{"compound": "interstitial Y solute atom in amorphous Si:H with c_H = 10 at.%", "system": "charge state q = 0, lowest-energy site per supercell, averaged over supercells", "method": "r2SCAN meta-GGA", "remark": "not checked against measurements; a learned potential made the glass; charge or spin leaves the guest in some cells; the glass settled further in some cells", "incorporation energy with respect to bulk Y [eV]": -1.16, "E_sol vs. isolated Y atom [eV]": -5.27}
{"compound": "hydrogen-terminated 4H-SiC(0001) with one Si-H bond per top-layer Si atom", "system": "etch step (*C)3Si• + C2F6(g) → (*C)3SiF + CF3(CF2)(g) (the dangling bond taking F from C2F6), simulation box with 0.98 nm² in-plane area", "method": "transition-state theory on HSE06-D3(BJ)//r2SCAN+rVV10 with a ωB97M-V cluster correction", "remark": "r2SCAN+rVV10 missed its lab check on barriers; on the hexagonally stacked one of this polytype's two terraces; semilocal DFT tends to lower or remove radicals' barriers", "log10 of the elementary-step rate per free surface site in s⁻¹ from the gas at p = 1 Torr and T = 25 °C": -15.3, "log10 of the elementary-step rate per free surface site in s⁻¹ from the gas at p = 1 Torr and T = 250 °C": -7.8, "log10 of the elementary-step rate per free surface site in s⁻¹ from the gas at p = 1 Torr and T = 600 °C": -3.6, "log10(k/s⁻¹) for barrier crossing from the adsorbed state at 25 °C": -6.5, "log10(k/s⁻¹) for barrier crossing from the adsorbed state at 250 °C": 1.7}
{"compound": "GeS₂ (amorphous)", "system": "one Cl2 molecule, at the migration bottleneck of one glass model, centred 1.91 Å from the nearest atom before gas insertion, tightest contact 3.06 Å from guest Cl to host S", "method": "r2SCAN on r2SCAN+rVV10 geometries", "remark": "not checked against measurements; a learned potential made the glass; for the intact gas, which may also react with the glass", "permeation barrier (highest point on the lowest-barrier path through the glass, relative to the free gas) [eV]": 1.22, "ETS − E_min for diffusion (TS: highest point of the easiest path through the glass, min: lowest-energy site) [eV]": 1.29}
{"compound": "(111) face of germanium capped with hydrogen atoms", "system": "reaction SnCl2(g) + H* → SnHCl2* (insertion in a surface bond) at a surface Ge atom, slab model with a 1.25 nm² lateral cell", "method": "r2SCAN+rVV10", "Sn-Ge internuclear distance across the new bond in the optimized product structure [Å]": 2.62, "Sn-H internuclear distance across the new bond in the optimized product structure [Å]": 1.71}
{"compound": "hexagonal GaN (P63mc) with Pb substituting for 6.25% of the Ga atoms (2.7×10²¹ cm⁻³)", "system": "regularly spaced neutral dopants, constrained to the pristine r2SCAN cell, no SO coupling", "method": "r2SCAN meta-GGA", "remark": "not checked against measurements; its carriers are neither clearly free nor bound", "mean energy of the majority-spin Pb s level in the conduction band (above the valence band edge) [eV]": 2.49, "bottom of the majority-spin Pb s level in the conduction band (above the valence band edge) [eV]": 2.28, "top of the majority-spin Pb s level in the conduction band (above the valence band edge) [eV]": 2.71, "filling of the majority-spin Pb s level in the conduction band [%]": 76, "share on Pb of the majority-spin Pb s level in the conduction band [%]": 32}
{"compound": "amorphous phase of In-Ga-Zn-O with 3:1:1 cation stoichiometry", "system": "O atom (bonded to 3 In and 1 Zn; 3.02 Å from the defect) at an O vacancy (charge 0; the missing O was bonded to 3 In and 1 Zn; nearest metals In at 1.8 Å, In at 2.1 Å, Zn at 2.4 Å, In at 2.4 Å and Ga at 2.9 Å)", "method": "HSE06 on r2SCAN geometries", "remark": "such values missed their lab check; a learned potential made the glass", "¹⁷O NMR quadrupolar coupling parameter C_Q [MHz]": 3.23}
{"compound": "amorphous In-Ga mixed oxide with a molar In-to-Ga ratio of 1:5", "system": "H atom (neighbours Ga at 1.54 Å (which has 3 O); nearest O at 2.56 and 2.64 Å) at interstitial H (charge -1; as H on metal; nearest metals Ga at 1.5 Å, Ga at 3.0 Å, Ga at 3.0 Å, Ga at 3.2 Å and Ga at 3.3 Å)", "method": "r2SCAN meta-GGA", "remark": "such values missed their lab check, which had only other elements; a learned potential made the glass; usually not the lowest form at this charge", "quadrupolar coupling C_Q(²H) [MHz]": 0.080, "EFG asymmetry parameter η": 0.02}
{"compound": "amorphous phase of In-Ga-Zn-O with 10:1:1 cation stoichiometry", "system": "O atom (bonded to 2 In and 1 Zn; 3.71 Å from the defect) at an O vacancy (charge +2; the missing O was bonded to 4 In; nearest metals In at 2.0 Å, In at 2.2 Å, In at 2.3 Å, In at 2.3 Å and Ga at 3.4 Å)", "method": "HSE06 on r2SCAN geometries", "remark": "such values missed their lab check; a learned potential made the glass", "¹⁷O NMR quadrupolar coupling parameter C_Q [MHz]": 6.29}
{"compound": "AlN(10-10) fully terminated with F on the top Al atoms and H on the top N atoms, one per atom", "system": "recoil ejection of Al from the surface, Al bonded to 4 N atoms of the slab and 2.45 Å lower than the highest atom, initial velocity along the outward normal, 0.93 nm² supercell, T = 0 K", "method": "r2SCAN molecular dynamics", "remark": "not checked against measurements; it probably comes clear as an ion, and the cost of making it neutral is counted; it probably has to squeeze past another atom; a weaker kick sends it skimming sideways, and might free it in the end; from the kinematics of one elastic head-on hit from behind, so not a sputtering threshold", "He ion energy required to give the threshold recoil in a head-on elastic collision [eV]": 50.6, "Ne ion energy required to give the threshold recoil in a head-on elastic collision [eV]": 23.2, "Ar ion energy required to give the threshold recoil in a head-on elastic collision [eV]": 23.6, "Kr ion energy required to give the threshold recoil in a head-on elastic collision [eV]": 30.9, "Xe ion energy required to give the threshold recoil in a head-on elastic collision [eV]": 40.2, "threshold electron energy for knock-on ejection [keV]": 229}
{"compound": "atomic Si on the FM Ni(111) surface", "system": "2.1 Si/nm², most stable site", "method": "rev-vdW-DF2", "frozen-host frequency of the lowest-lying of the three vibrational modes of the silicon atom [1/cm]": 171, "middle of the three vibrational frequencies of Si (host atoms fixed) [1/cm]": 174, "vibrational wavenumber of Si in the frozen host (highest of its three modes) [1/cm]": 336}
{"compound": "amorphous Ga-Zn mixed oxide with a molar Ga-to-Zn ratio of 2:1", "system": "Ga atom (bonded to 4 O; 2.43 Å from the defect) at interstitial H (charge +1; as a hydroxyl; nearest metals Ga at 2.4 Å, Zn at 2.5 Å, Zn at 2.6 Å, Ga at 2.8 Å and Ga at 3.1 Å)", "method": "LAK on r2SCAN geometries", "remark": "such values missed their lab check; a learned potential made the glass", "⁷¹Ga C_Q [MHz]": -18.5}
{"compound": "beta-Ga₂O₃", "system": "nearest-neighbor Ti_Ga–Ge_Ga pair, charge +1, spin 1/2, on the Ga site with 4 O at a mean 1.84 Å and the Ga site with 6 O at a mean 2.00 Å, about C1 symmetry, nucleus: Ti with 6 O at 1.96 to 2.13 Å, part of the defect and with the most spin", "method": "DD-PBE0 on HSE06 geometries", "remark": "transition-metal guests' couplings missed their lab check; the orbital term is left out, and may be large", "dipolar hyperfine constant T for ⁴⁷Ti (A∥ = a_iso + 2T) [MHz]": 17.7}